First-principles data

[DFT (LDA)] CuCo3NbTa (R3m): density of states within about 0.4 eV of the Fermi level = 1.355 states/eV per atom
[DFT-PBEsol] Ni2CuSb (Fm-3m): density of states within about 0.4 eV of the Fermi level = 0.518 states/eV per atom
[DFT (r2SCAN)] LaMg3Ca2 (P4/mmm): density of states within about 0.4 eV of the Fermi level = 0.887 states/eV per atom
[TM] Pd2Pt9Ti (P4/mmm), indium substitutional on palladium, 1 out of 4: density of states within about 0.4 eV of the Fermi level = 1.000 states/eV per atom
[hybrid DFT (HSE06)] Ga2AlFe9 (P-3m1): density of states within about 0.4 eV of the Fermi level = 0.447 states/eV per atom, spin polarisation near the Fermi level = -43.15 %, highest zone-centre vibration of the computed cell = 338.2 cm⁻¹, largest spin moment on one atom = 3.046 μB, energy of mixing from Fe3Ga and Fe3Al in the Pm-3m structure = 0.578 meV/atom
[hybrid DFT (HSE06)] NbTi3Ge5Si3 (P2), neutral niobium-on-germanium antisite (next to 8 Ge, 2 Nb, 1 Si and 3 Ti), supercell of 36 atoms: density of states within about 0.4 eV of the Fermi level = 0.282 states/eV per atom
[DFT-PBEsol] Fe9Nb2Hf (R-3m), zirconium substitutional on niobium, 1 out of 6: density of states within about 0.4 eV of the Fermi level = 1.207 states/eV per atom, spin polarisation near the Fermi level = -12.20 %, net spin moment of the cell = 30.08 μB, largest spin moment on one atom = 1.589 μB
[DFT (r2SCAN)] MoTa2HfC3 (R3m): density of states within about 0.4 eV of the Fermi level = 0.253 states/eV per atom
[DFT-PBEsol] Au3Pt (Pmmm): density of states within about 0.4 eV of the Fermi level = 0.426 states/eV per atom
[DFT (r2SCAN)] MoNb2ZrS8 (P3m1): density of states within about 0.4 eV of the Fermi level = 0.290 states/eV per atom, spin polarisation near the Fermi level = -32.95 %, largest spin moment on one atom = 0.516 μB
[hybrid DFT (HSE06)] ZnRu2La6 (C2/m): density of states within about 0.4 eV of the Fermi level = 0.817 states/eV per atom
[DFT (r2SCAN)] rutile vanadium dioxide (P42/mnm), selenium substitutional on oxygen, doped with 6.25% selenium: density of states within about 0.4 eV of the Fermi level = 0.199 states/eV per atom, spin polarisation near the Fermi level = 83.73 %, net spin moment of the cell = 8 μB, largest spin moment on one atom = 1.139 μB
[r2SCAN+SOC] Al6Cu3Ag (P3m1), zinc substitutional on copper (site 1 of 3), 1 out of 12: density of states within about 0.4 eV of the Fermi level = 0.258 states/eV per atom
[DFT (LDA)] NiCo2Ir (P4/mmm): density of states within about 0.4 eV of the Fermi level = 1.518 states/eV per atom, spin polarisation near the Fermi level = -17.78 %, largest spin moment on one atom = 1.474 μB
[r2SCAN+D3(BJ)-ATM] Bi2IrO6 (Pc): density of states within about 0.4 eV of the Fermi level = 0.491 states/eV per atom
[hybrid DFT (HSE06)] AgBa4P (P2/m): density of states within about 0.4 eV of the Fermi level = 0.753 states/eV per atom